DFT results

Rb2(NH2)Cl (space group Pnma) | r2SCAN+rVV10 | cell volume per atom: 21.2 Å³/atom
Ca2Ru3O8 (space group C2/m) | r2SCAN, by a search for non-collinear orders | net magnetic moment (non-collinear calculation): 0.00 μB per formula unit
HfTiSe3 (space group R-3) | r2SCAN+rVV10 | calculated band gap: 0.00 eV
GaRuO4 (space group P2_1/c) | r2SCAN+rVV10 | ΔE_f: -1.52 eV atom⁻¹
Mg3PN (space group Pm-3m) | HSE06 | calculated E_g^dir: 2.50 eV
RbBC8 (space group Pm) | r2SCAN+rVV10 | magnetic moment per atom: 0.00 μB per atom
NiInO3 (space group R3) | r2SCAN+U | magnetic moment per atom: 0.20 μB per atom
La2NiHfO6 (space group P2_1/c) | r2SCAN+U+rVV10 | ΔE_f: -3.36 eV atom⁻¹
InGaSe3 (space group R3m) | r2SCAN+rVV10 | magnetic moment per atom: 0.00 μB per atom
Na4WSe4S (space group P-1), NM calculation | r2SCAN | ΔE_f: -0.93 eV atom⁻¹
YScAl2O6 (space group Pmn2_1) | AFQMC on the volume (with the RPA's size correction) | AFQMC atomic volume: 9.79 Å³/atom | relative change in cell volume on going from DFT to auxiliary-field QMC: 0.3 % | bulk modulus from auxiliary-field quantum Monte Carlo: 220 GPa
CuTiTeO5 (space group P21/c) | r2SCAN+rVV10 | cell volume per atom: 11.5 Å³/atom
Bi3ZrIr4O14 (space group R-3m) | r2SCAN | rigidity modulus: 97 GPa
K2Na7Sb3 (space group P-3m1), light: sun, lifetime: 1, gap: HSE06, bands: semilocal | HSE06, with r2SCAN's spin-orbit correction | calculated band-gap energy (E_g) in the PV cell: 1.19 eV
CsGeI3 (space group P2_12_12_1) | HSE06 | calculated band gap: 3.29 eV; vs experiment: CsGeI3 (R3m): band gap = 1.6 eV
Ca3Sb (space group I-4) | r2SCAN | magnetic moment per atom: 0.00 μB per atom